DFT results

[r²SCAN] C54 TiSi₂(001)/TaN(0001) (WC type, Ta-terminated) coincidence interface with Co at a substitutional Ti site, area per solute 1.38 nm², commensurate at 7:19 surface cells, twist angle of 4.2°, in-plane strains of -1.2% and -1.8% in TaN, lattice axes labelled a < b < c (remark: not checked against measurements; an idealized interface, with no sites tried inside the TaN; may depend strongly on the coverage; the host has moments that may be an artifact; the fracture surfaces are metastable; the conductor would break within itself first): FS segregation energy on the TaN side of the fracture with respect to substitutional solute in bulk TiSi₂ (negative favors segregation) = -0.74 eV
[r²SCAN] Sb substituting for Si at the coincidence interface of C54 TiSi₂(001) with bcc Ta(110), one solute atom every 1.18 nm², tantalum strained 1.6% and 0.2% to fit a 6:15 ratio of surface cells at 10.7° rotation, in the setting with a shortest and c longest (remark: not checked against measurements; an idealized interface, with no sites tried inside the Ta; the conductor would break within itself first): surface segregation energy (bulk TiSi₂ substitutional site → Ta fracture face, negative if segregation is favored) = -2.05 eV